First-principles data

magnesium and molybdenum co-doped AlN, hexagonal BN-like polymorph with planarity enforced, 25% and 8.33% of cation sites respectively, stress-free, Al32Mg12Mo4N48 SQS supercell, one configuration; LDA (remark: not checked against measurements); unit-cell parameter a: 3.365 angstrom; c-axis lattice constant: 4.179 angstrom